Calculated properties

cleavage of the MoHF$_{4}$–F bond in gas-phase MoHF$_{5}$ by r²SCAN-D4//ωB97X-D3(BJ) (remark: not checked against measurements) → dissociation energy at 0 K 3.81 eV
cleavage of the SbBr–O bond in gas-phase SbOBr by r²SCAN-D4//ωB97X-D3(BJ) (remark: not checked against measurements) → dissociation energy at 0 K 4.47 eV
the gas-phase dissociation NiH(dmap) → NiH + dmap, dmap: 1-dimethylamino-2-propoxo by PBE0-D3(BJ)//ωB97X-D3(BJ) (remark: not checked against measurements) → dissociation energy at 0 K 3.54 eV
cleavage of the RuO$_{2}$–H bond in gas-phase RuO$_{2}$H by CCSD(T)//ωB97X-D3(BJ) (remark: not checked against measurements; some of this molecule's thresholds have a large triples correction) → dissociation energy at 0 K 2.66 eV
gas-phase dissociation BBr3(SMe2) → BBr2(SMe2) + Br by r²SCAN-D4//ωB97X-D3(BJ) (remark: not checked against measurements) → dissociation energy at 0 K 3.75 eV
the gas-phase dissociation GeMe3(tBu) → GeMe3 + tBu by B2GP-PLYP-D3(BJ)//ωB97X-D3(BJ) (remark: not checked against measurements) → dissociation energy at 0 K 3.11 eV
the gas-phase dissociation SiHCl2Br → SiCl2Br + H by B2GP-PLYP-D3(BJ)//ωB97X-D3(BJ) (remark: not checked against measurements) → dissociation energy at 0 K 3.74 eV
cleavage of the PHCl–H bond in gas-phase PH$_{2}$Cl by r²SCAN-D4//ωB97X-D3(BJ) (remark: not checked against measurements) → dissociation energy at 0 K 3.11 eV
the gas-phase dissociation SiMe2(NEt2) → SiMe(NEt2) + CH3 by CCSD(T)//ωB97X-D3(BJ) (remark: not checked against measurements) → dissociation energy at 0 K 1.98 eV
cleavage of the SnF(OH)$_{2}$–F bond in gas-phase SnF$_{2}$(OH)$_{2}$ by CCSD(T)//ωB97X-D3(BJ) (remark: not checked against measurements) → dissociation energy at 0 K 4.85 eV
gas-phase dissociation Au(CNMe) → Au + CNMe, CNMe: methyl isocyanide by PBE0-D3(BJ)//ωB97X-D3(BJ) (remark: not checked against measurements) → dissociation energy at 0 K 1.05 eV
cleavage of the MoH–F bond in gas-phase MoHF by PBE0-D3(BJ)//ωB97X-D3(BJ) (remark: not checked against measurements) → dissociation energy at 0 K 4.89 eV
gas-phase dissociation AlCl(OMe) → AlCl + OCH3 by r²SCAN-D4//ωB97X-D3(BJ) (remark: not checked against measurements) → dissociation energy at 0 K 2.93 eV
gas-phase dissociation AlCl2(NMe3) → AlCl(NMe3) + Cl by PBE0-D3(BJ)//ωB97X-D3(BJ) (remark: not checked against measurements) → dissociation energy at 0 K 3.86 eV
gas-phase dissociation BCl3(py) → BCl3 + pyridine, py: pyridine by PBE0-D3(BJ)//ωB97X-D3(BJ) (remark: not checked against measurements) → dissociation energy at 0 K 1.17 eV
gas-phase dissociation Si(vinyl)F → SiF + C2H3 by B2GP-PLYP-D3(BJ)//ωB97X-D3(BJ) (remark: not checked against measurements) → dissociation energy at 0 K 3.64 eV
the gas-phase dissociation TeBr → Te + Br by ωB97M-V//ωB97X-D3(BJ) (remark: not checked against measurements) → dissociation energy at 0 K 2.14 eV
cleavage of the GeH$_{2}$(SH)–H bond in gas-phase GeH$_{3}$(SH) by ωB97M-V//ωB97X-D3(BJ) (remark: not checked against measurements) → dissociation energy at 0 K 3.41 eV
gas-phase dissociation GaMe3(CO) → GaMe3 + CO by B2GP-PLYP-D3(BJ)//ωB97X-D3(BJ) (remark: not checked against measurements) → dissociation energy at 0 K 0.19 eV
gas-phase dissociation PH2(NHMe) → PH2 + NHMe by CCSD(T)//ωB97X-D3(BJ) (remark: not checked against measurements) → dissociation energy at 0 K 3.03 eV
the gas-phase dissociation ZnCp2 → ZnCp + Cp by ωB97M-V//ωB97X-D3(BJ) (remark: not checked against measurements) → dissociation energy at 0 K 2.50 eV
gas-phase dissociation W(NtBu)(NMe2)2 → W(NMe2)2 + NtBu by B2GP-PLYP-D3(BJ)//ωB97X-D3(BJ) (remark: not checked against measurements; a ground state's spin is unsure) → dissociation energy at 0 K 6.21 eV
cleavage of the ClF$_{2}$–F bond in gas-phase ClF$_{3}$ by PBE0-D3(BJ)//ωB97X-D3(BJ) (remark: not checked against measurements) → dissociation energy at 0 K 1.89 eV
reaction TaI(g) → Ta(g) + I(g) by r²SCAN-D4//ωB97X-D3(BJ) (remark: not checked against measurements; includes a large, rough spin-orbit shift; a ground state's spin is unsure; an atom's spin-orbit lowering may be too small) → dissociation energy at 0 K 2.95 eV